DFT results

single Ir atom on S-deficient freestanding monolayer 1T-ZrS2, one S atom removed from the top surface, adsorption from the upper side, relaxed by r2SCAN+rVV10 (remark: this method missed its lab check) → height above the sheet's mid-plane 1.57 Å
one Co atom on a free-standing 1H-MoSe2 sheet with an O impurity on one Se site of the upper surface, relaxed adsorption configuration, approached from below by r2SCAN+rVV10 (remark: this method missed its lab check) → height above the sheet's mid-plane -2.59 Å
one In atom on suspended single-layer 1H-WSe2 with a vacancy cluster of one W plus three nearest-neighbour Se atoms, cut from the top face, at the site of strongest binding by r2SCAN+rVV10 → height above the sheet's mid-plane 0.61 Å, Bader charge of In 0.56 e, Hirshfeld moment of In 0.02 μB, net spin moment 1 μB, shortest In-Se distance 2.60 Å, shortest In-W distance 2.79 Å
one Fe atom on free-standing monolayer 1H-MoS2 with one S vacancy in the upper face, at the transition state for passing through by r2SCAN+rVV10 → height above the sheet's mid-plane -0.30 Å, Bader charge of Fe 0.47 e, Hirshfeld moment of Fe 1.70 μB, net spin moment 2 μB, shortest Fe-Mo distance 2.21 Å, shortest Fe-S distance 2.24 Å
one Cr atom on free-standing monolayer h-BN with a Stone-Wales defect, where it lands from above by r2SCAN+rVV10 (remark: this method missed its lab check; the atom heals the defect) → height above the sheet's mid-plane 2.36 Å
single Fe atom on S-deficient freestanding monolayer 1T-ZrS2, one S atom removed from the top surface, relaxed adsorption configuration, approached from below by r2SCAN+rVV10 (remark: this method missed its lab check) → height above the sheet's mid-plane -1.57 Å
Sn single atom + V_Se(top) in free-standing GaSe monolayer, relaxed adsorption configuration, approached from below by r2SCAN+rVV10 (remark: this method missed its lab check) → height above the sheet's mid-plane -4.44 Å
one molybdenum atom on an unsupported 1H-phase WSe2 monolayer with one selenium vacancy on the upper side, adsorption from the upper side, relaxed by r2SCAN+rVV10 (remark: this method missed its lab check) → height above the sheet's mid-plane 1.94 Å